Calculated properties

At the r²SCAN level, Ag segregant at the Σ11 (113)[1-10] STGB in fcc Cu (ground-state solute position, one solute per 0.85 nm² of boundary) shows a d_min(Ag-Cu) at the Ag solute of 2.60 Å, a Bader charge of the Ag solute of -0.15 e and a Voronoi atomic volume of segregated Ag of 13.0 Å³.